Simulation summary

orthorhombic PbCsBr3 was studied in DFT-HSE06, where its calculated VBM–CBM gap equals 4.0 eV.
Within DFT-HSE06, K2TeOF4 (Cmcm) is found to have a calculated VBM–CBM gap of 6.4 eV.
Within DFT-r2SCAN, Al4CaNa (No. 51) is found to have a calculated VBM–CBM gap of 0.0 eV.
Within r2SCAN+U, CoMn2O5(OH) (Pmn21) is found to have a calculated VBM–CBM gap of 1.3 eV.
Within DFT-PBE, Fe2WB2 (No. 26) is found to have a calculated VBM–CBM gap of 0.0 eV.
MnKHO (No. 64) was studied in r2SCAN+rVV10, where its calculated VBM–CBM gap equals 1.7 eV.
Fe7Na4O12 (No. 5) was studied in r2SCAN+U, where its calculated VBM–CBM gap equals 1.5 eV.
CrScAg2O4 (No. 166) was studied in r2SCAN+U, where its calculated VBM–CBM gap equals 2.1 eV.
Within an optimally tuned hybrid with spin-orbit coupling, Ba2ZnAs2 (Ibam) is found to have a calculated VBM–CBM gap of 1.3 eV.
Within DFT-HSE06, BaLi2SiO4 (No. 121) is found to have a calculated VBM–CBM gap of 6.4 eV.
Within HSEsol, In2SnCl6 (Fm-3m) is found to have a calculated VBM–CBM gap of 2.8 eV.
Th2AsON (No. 67) was studied in DFT-HSE06, where its calculated VBM–CBM gap equals 1.3 eV.
Within DD-r2SCANH with spin-orbit coupling, ordered SrI0.5Cl1.5 (No. 156) is found to have a calculated VBM–CBM gap of 6.8 eV.
Within DFT-HSE06, I-AuBr (No. 141) is found to have a calculated VBM–CBM gap of 2.5 eV.
NiAs-type BaO (No. 194) was studied in DFT-HSE06, where its calculated VBM–CBM gap equals 3.8 eV. Experiment gives BaO (Fm-3m) a band gap of 4.2 eV (single crystal).
NaKSO4 (No. 156) was studied in GW (G₀W₀@r2SCAN), where its calculated VBM–CBM gap equals 9.1 eV.
Within DFT-HSE06, MgB2H8 (No. 164) is found to have a calculated VBM–CBM gap of 6.0 eV.
Within r2SCANh, InNaSe2 (No. 166) is found to have a calculated VBM–CBM gap of 2.0 eV.
Within r2SCAN+rVV10, RhNaI4 (No. 13) is found to have a calculated VBM–CBM gap of 1.0 eV.
Within r2SCAN+rVV10, CaNiC2N2 (No. 166) is found to have a calculated VBM–CBM gap of 0.0 eV.
Tl2AgGaF6 (R3) was studied in DFT-r2SCAN, where its calculated VBM–CBM gap equals 3.7 eV.
In2Ca3Si3O12 (No. 230) was studied in DFT-HSE06, where its calculated VBM–CBM gap equals 5.7 eV.
Within DFT-HSE06, CdLiP (No. 186) is found to have a calculated VBM–CBM gap of 1.1 eV. Experimentally, CdLiP (half-Heusler, F-43m) has a band gap of 1.3 eV.
ThCu2SrTe4 (No. 12) was studied in HSEsol, where its calculated VBM–CBM gap equals 1.0 eV.
Within DFT-HSE06, Al2ZnTe4 (No. 20) is found to have a calculated VBM–CBM gap of 2.2 eV.
Within r2SCAN+U+rVV10, Fe3CaO5 (No. 63) is found to have a calculated VBM–CBM gap of 1.5 eV.
Within r2SCAN+rVV10, CuCsCl3 (No. 173) is found to have a calculated VBM–CBM gap of 1.0 eV. Experiment gives CuCsCl3 (perovskite) an optical gap of 2.2 eV (film, direct, UV-Vis Tauc plot).
AlLiRb2F6 (No. 164) was studied in DFT-HSE06, where its calculated VBM–CBM gap equals 9.1 eV.
Na2MnSnS4 (P2/m) was studied in DFT-PBE, where its calculated VBM–CBM gap equals 0.0 eV. In the lab, NaSn0.5Mn0.5S2 (alloy, trigonal, R-3m) shows a band gap of 0.7 eV.
Within r2SCAN+rVV10, CuRbCl3 (No. 60) is found to have a calculated VBM–CBM gap of 0.9 eV.
Within DFT-HSE06, UMnO4 (No. 166) is found to have a calculated VBM–CBM gap of 2.4 eV.
KLiSe (P4/nmm) was studied in r2SCAN+rVV10, where its calculated VBM–CBM gap equals 3.2 eV.